DFT results

| formula | symmetry | method | remark | result |
|---|---|---|---|---|
| BiNbO4 | I41/amd | PBEsol | - | directionally averaged hole effective mass (harmonic mean) 0.636 mₑ; GH 33.90 GPa; VRH Young's modulus 93.08 GPa; elastic stiffness c11 206.0 GPa; elastic stiffness c12 56.39 GPa |
| LiTiNO | Pmmn, #59 | TASK | doubtful | directionally averaged hole effective mass (harmonic mean) 0.347 mₑ |